Task: estimate the optB88-vdW//rev-vdW-DF2 result for the reaction Ru(dmbd)(CO)3* → Ru(CH3C(CH2)C(CH2)CH2)(CO)3* + H* on Ru(10-15) precovered with 5.9 NH per nm² (1.69 nm² cell, dmbd: 2,3-dimethylbutadiene) (remark: the same calculation in rev-vdW-DF2 missed its lab check on clean surfaces' barriers; the barrier may be far too high, as the path may not begin at the reactant's lowest pose; the layer rearranges into a higher form than its reference, and a lower one may exist; the search may have missed a lower arrangement of the layer; further bonds break past the saddle).
Answer: energy of the transition state relative to the gas-phase reactant -2.57 eV

Q: What does optB88-vdW//rev-vdW-DF2 give for the dissociation of adsorbed HCOOH into adsorbed CHOH and O on CO-precovered Mo(110) (10.7 CO per nm²) (1.12 nm² surface supercell) (remark: the same calculation in rev-vdW-DF2 missed its lab check on clean surfaces' barriers; any barrier to entering the layer is left out)?
A: The energy of the transition state relative to the gas-phase reactant is 0.15 eV.

Task: estimate the RPBE//rev-vdW-DF2 result for the reaction Rh(C2H4)2(Cp)* → Rh(C2H4)(Cp)* + C2H4* on Rh(111) precovered with 12.7 H per nm² (1.57 nm² surface supercell) (remark: any barrier to entering the layer is left out; only an estimate, as no saddle converged).
Answer: energy of the transition state relative to the gas-phase reactant 1.57 eV

Q: What does optB88-vdW//rev-vdW-DF2 give for Ir(acac)(CO)2_ad → Ir(CH3C(O)CC(CH3)O)(CO)2_ad + H_ad on iridium (211) bearing 7.7 preadsorbed CO per nm² (1.82 nm² cell, acac: acetylacetonate) (remark: the same calculation in rev-vdW-DF2 missed its lab check on clean surfaces' barriers; the barrier may be far too high, as the path may not begin at the reactant's lowest pose)?
A: The energy of the transition state relative to the gas-phase reactant is -1.19 eV and the energy of the transition state less that on the clean surface, both relative to the gas is 1.93 eV.